compound; symmetry; functional; total magnetic moment per atom [μ_B/atom]
KTi2Se4; P2/m; r2SCAN+rVV10; 0.14
SrYMg2; P4/mmm, tetragonal; DFT-r2SCAN; 0.07
CoPtGa2; P4/mmm, tetragonal; DFT-r2SCAN; 0.26
OsBr5; P-1; r2SCAN+rVV10; 0.00
Ba2FeSbS5; Pnma, orthorhombic; r2SCAN+rVV10; 0.00
MoSeBr3; P2/c, monoclinic; r2SCAN+U+rVV10; 0.00
CaZrBi; I4/mmm; r2SCAN+rVV10; 0.00
CaFe6Al6; Immm; DFT-r2SCAN; 0.91
Li2CeAcSe4; P2/m, monoclinic; r2SCAN+rVV10; 0.12
Ce3Ni6Si2; Im-3m, cubic; DFT-r2SCAN; 0.27
HfCoB4; Cmmm, orthorhombic; DFT-r2SCAN; 0.00
Y5Co2B6; R-3m, rhombohedral; DFT-r2SCAN; 0.00
Ni2Ir; Pnma, orthorhombic; DFT-r2SCAN; 0.80
NaTlMnCl5; C2/c, monoclinic; r2SCAN+U+rVV10; 0.50
Ce3Pb4Sn3; Cmmm; DFT-r2SCAN; 0.12
Ca2LaTi2O7; I4/mmm, tetragonal; r2SCAN+U; 0.00
ZrCrNi4; F-43m, cubic; DFT-r2SCAN; 0.00
CaLa2N2; Immm, orthorhombic; DFT-r2SCAN; 0.13
La10Al4Ge11; C2/m, monoclinic; DFT-r2SCAN; 0.08
Ti6Nb3Au; P21/m, monoclinic; DFT-r2SCAN; 0.00
Mg2CrTa2O8; P-1, triclinic; r2SCAN+U; 0.00
orthorhombic cobalt diselenide; -; DFT-r2SCAN; 0.33
Ca2InMoO6; P21/c, monoclinic; r2SCAN+U; 0.00
Cu3(OH)2F4; P21/c, monoclinic; DFT-r2SCAN; 0.09